HfTi₂Se (Cmcm), (110) facet, 9.9 Å thin film by r²SCAN -> surface energy γ 2.02 J/m^2
cadmium sulfide (CdS) (Pmmn), (010) facet, 19.1 Å thin film by HSE -> surface energy γ 0.26 J/m^2
GaAl₂As₃ (Cmc2₁), (010) facet, 10.4 Å thin film by PBEsol+D3(BJ) (remark: doubtful: it includes the strain energy of another functional's geometry) -> surface energy γ 0.96 J/m^2
MnFe₃Co (Cmmm), (010) facet, 9.9 Å thin film by GGA-PBEsol -> surface energy γ 2.70 J/m^2
Pd₃Ag₈ (C2/m), (100) facet, 8.6 Å thin film by GGA-PBEsol -> surface energy γ 1.39 J/m^2
MgPd₅Al₄ (P4/mmm), (110) facet, 8.6 Å thin film by PET-MAD-S 1.6 (machine-learned potential) -> surface energy γ 1.32 J/m^2
FrKI₂ (R-3m), (11-20) facet, 13.0 Å thin film by GGA-PBEsol -> surface energy γ 0.16 J/m^2
gallium vanadate (GaVO₄) (Cmcm), (110) facet, 13.8 Å thin film by r2SCAN+rVV10 -> surface energy γ 2.41 J/m^2
Y₂Pd₂Cu₃ (C2/m), (110) facet, 7.7 Å thin film by rev-vdW-DF2 (remark: doubtful: it includes the strain energy of another functional's geometry) -> surface energy γ 1.61 J/m^2
Ti₄Ru₅Sn (P4/mmm), (110) facet, 8.7 Å thin film by HSE (remark: doubtful: it includes the strain energy of another functional's geometry) -> surface energy γ 2.54 J/m^2
Cr₄Ru (I4/m), (100) facet, 6.4 Å thin film by HSE (remark: doubtful: it includes the strain energy of another functional's geometry) -> surface energy γ 3.26 J/m^2
SrGeV₂O₈ (C2/m), (110) facet, 9.2 Å thin film by PET-OMAD-S (machine-learned potential) -> surface energy γ 0.79 J/m^2